Simulation summary

With PET-MAD-S 1.6 (machine-learned potential), we obtain for PbCa2F6 (P-3m1, No. 164) a shear modulus (Hill average) of 33.12 GPa, a Young's modulus (Hill average) of 87.18 GPa, an elastic constant C11 of 117.6 GPa, an elastic constant C12 of 57.40 GPa, an elastic constant C13 of 58.57 GPa and an elastic constant C33 of 126.9 GPa.
With r2SCAN, we obtain for a 2D sheet of TiPTe3 (remark: doubtful) a magnetic moment of 0.2 μB per atom.
Calculations on HgZnS2 (P3m1, No. 156) ((10-10) biaxial strain, ε = +1%) with PBE+D3(BJ) yield a theoretical band gap of 0.5 eV.
With PET-OMat-S+D3(BJ) (machine-learned potential), we obtain for InTe (R3m, No. 160) a lowest optical phonon at the zone centre (negative if imaginary) of 35.56 cm⁻¹.